DFT results

| Formula | Space group | Method | Remark | E$_{form}$ [eV atom⁻¹] |
|---|---|---|---|---|
| SnLa$_{2}$Si$_{3}$Sb$_{2}$ | Fmmm | PET-OMat-S (machine-learned potential) | - | -0.31 |
| HgCd$_{3}$SSe$_{3}$ | Pm | r2SCAN+rVV10 | - | -0.60 |
| CuY$_{2}$La | P4mm | LDA | - | -0.03 |
| ZnMgSSe | R3m | PBEsol | - | -1.03 |
| tin nitride | R$\bar{3}$m | r2SCAN | - | 0.40 |
| Al$_{6}$ScY$_{2}$ | P6/mmm | TM | - | -0.49 |
| ZnAgKS$_{2}$ | P2/c | r2SCAN+D4+SOC | - | -0.89 |
| Cu$_{3}$Pd$_{2}$ | C2/m | PBEsol | - | -0.09 |
| Zn$_{2}$Mg$_{2}$Na$_{4}$Sb$_{3}$As | Fmm2 | AM05 | - | -0.27 |
| Pb$_{2}$SrO$_{2}$Cl$_{2}$ | C2/m | rVV10 | - | -1.89 |
| Ag₂In₂SeSTe₂ | P1, no. 1 | MACE-MPA-0+D3(BJ) (machine-learned potential) | - | -0.31 |
| Ni$_{2}$FeTe$_{4}$ | C2/m | optB86b-vdW | doubtful: it includes the strain energy of another functional's geometry | -0.16 |
| ZnAlV$_{6}$ | Pm$\bar{3}$ | OFR2 | doubtful: it includes the strain energy of another functional's geometry | -0.06 |
| Ni$_{2}$TaB$_{4}$ | Immm | PBEsol | - | -0.49 |
| Pd$_{3}$Ti$_{2}$ | C2/m | r2SCAN | - | -0.59 |
| Pt$_{2}$TiS$_{3}$Se$_{3}$ | P3m1 | TM | doubtful: it includes the strain energy of another functional's geometry | -0.67 |
| rhombohedral double perovskite TaBiBa$_{2}$O$_{6}$ | - | SevenNet-0 (machine-learned potential) | - | -2.59 |
| NaLiZrF6 | P312 | r2SCAN | - | -3.65 |
| Ba5SeS3Te | Cm | PET-MAD-S 1.6 (machine-learned potential) | - | -2.38 |
| CaGaTaO5 | C2/c | PBEsol | - | -2.74 |
| Rb₃KPo₂ | P4̄m2, No. 115 | PBEsol+SOC | doubtful: it includes the strain energy of another functional's geometry | -0.79 |
| HfAg$_{2}$As$_{2}$ | P$\bar{3}$m1 | LDA | doubtful: it includes the strain energy of another functional's geometry | -0.25 |
| HfZrN$_{2}$ | R$\bar{3}$m | PBEsol | - | -1.91 |
| HfBe$_{5}$ | P6/mmm | SevenNet-l3i5 (machine-learned potential) | - | -0.27 |